Computed values

Calculations on MgCp2 adsorbed on bare CoSi2(111), ending in a Si-Co-Si trilayer (non-dissociative adsorption, θ = 0.91 nm⁻²) with rev-vdW-DF2 (remark: partly dissociated, with a bond stretched by over 18%) yield a shortest bond length between an Mg atom of the adsorbate and an Co atom of the surface of 2.52 Å.
Calculations on an O atom (bonded to 3 Ga; 3.68 Å from the defect) at an O vacancy holding one H (charge +1; as H on metal; the missing O was bonded to 3 Ga; nearest metals Ga at 1.8 Å, Ga at 1.9 Å, Ga at 2.4 Å, Ga at 3.3 Å and Ga at 3.6 Å) in a-Ga<sub>2</sub>O<sub>3</sub> with DFT (r2SCAN) (remark: not checked against measurements; a learned potential made the glass; without the cell's charged background, about 0.2 eV higher per unit of positive charge; with the core hole its sign may differ) yield an initial-state chemical shift of the O 1s binding energy from its mean in the defect-free film of -0.45 eV and a defect-induced initial-state shift in the O 1s binding energy of the same atom of 0.01 eV.